Q: What does r2SCAN on r2SCAN+rVV10 geometries give for a surface Si atom (bonded to 3 N, and to O of the adsorbate; 2.4 Å below the adsorbate-free surface's top heavy atom) beside reacted W(CO)6 (inserted into a surface Si-N bond) on non-crystalline Si3N4 functionalized with NH2 at 4.3 groups/nm² and NH at 4.3 groups/nm² (coverage 0.86 per nm²) (remark: one small patch, and a learned potential made the glass; the surface is metastable, as it has a lower form; other products may be lower)?
A: The ground-state q_Bader(Si) is 3.11 e and the Bader charge of Si with the core hole (hole charge included) is 3.13 e.

Task: estimate the r2SCAN meta-GGA result for the point defect H_i in periclase (MgO) (charge +1, C3v symmetry, atom: the defect's H, with 1 O and 3 Mg as neighbours).
Answer: H...O separation to the closest acceptor toward which the O-H bond is directed 2.19 Å, donor–acceptor distance d(O···O) for the closest acceptor faced by O–H 2.91 Å and angle at H between the donor O and the nearest acceptor (O) that the O-H group faces 130 degrees

Task: estimate the r2SCAN meta-GGA result for the point defect Na_C in 3C-SiC (F-43m).
Answer: unpaired-electron count n_unp at a net charge of +3 0.0, unpaired-electron count n_unp at a net charge of +2 1, unpaired-electron count n_unp at a net charge of +1 0.0, unpaired-electron count n_unp at a net charge of 0 1, Na site-projected magnetic moment inside the PAW augmentation sphere, defect charge +2 0.00 μ_B and Na site-projected magnetic moment inside the PAW augmentation sphere, defect charge 0 0.01 μ_B

Q: What does r2SCAN-D4/SMD//B3LYP-D4 give for OH⁻ attack on a SiH(GeH3)(SiH3)-GeH3 cluster representing SiGe with Si–Ge bond rupture in aqueous medium (3 further explicit waters, etchant at 1 mol/L, direct path with no adduct) (remark: this method missed its lab check)?
A: The G(reactant complex) − G(separated reactants) at 25 °C is 28.3 kJ/mol, the first-step Gibbs energy barrier relative to the infinitely separated reactants (Si–O bond making, Si–Ge bond breaking and H transfer, 25 °C) is 66.8 kJ/mol, the G(intermediate) − G(separated reactants) at 25 °C (bond broken, new group on the center) is 26.9 kJ/mol, the ΔG of TS2 vs. separated reactants (H transfer, 25 °C) is 23.9 kJ/mol and the free energy of the product complex with respect to the isolated reactants at 25 °C is -40.5 kJ/mol.